Computed values

gas-phase dissociative electron attachment e⁻ + TaCl3(OiPr)2 → TaCl2(OiPr)2⁻ + Cl
functional: B2GP-PLYP-D3(BJ)//ωB97X-D3(BJ)
remark: not checked against measurements; spin-contaminated
thermodynamic threshold (T = 0 K): 3.15 eV

amorphous HfO$_{2}$ surface at a coverage of 6.7 OH per nm², Zn atom (in C2H5Zn; bonded to C, and to 2 O of the surface) of the adsorbed product of the step O-H* + ZnEt2 → O-ZnEt* + C2H6, coverage = 0.84/nm2
functional: r2SCAN+rVV10
remark: one small patch, and a learned potential made the glass; the product may have lower forms
length of the Zn–C bond: 1.94 Å
shortest Zn–O bond length to the surface: 1.95 Å
longest Zn–O bond length to the surface: 2.00 Å
height along the surface normal, measured from the adsorbate-free slab's topmost heavy atom: -0.3 Å